DFT results

Rb2LiAs in Cmcm, (010) surface, 8.2 Å film; PET-MAD-S 1.6+D3(BJ) (machine-learned potential); surface formation energy: 0.5 J/m²
(010) WAs2 surface in C2/m, slab thickness = 9.9 Å; LDA (remark: doubtful: it includes the strain energy of another functional's geometry); surface formation energy: 1.7 J/m²